Computed values

* monoclinic copper nickel tin oxide Cu2NiSnO4 in P2/m, monoclinic: HSE06 hybrid DFT net magnetic moment μ 0.25 Bohr magnetons per atom
* trigonal Al3As2Sb in P3m1, trigonal, biaxially strained by -1% in the (0001) plane: WC calculated smallest valence-to-conduction band gap at the same k-point 0.618 eV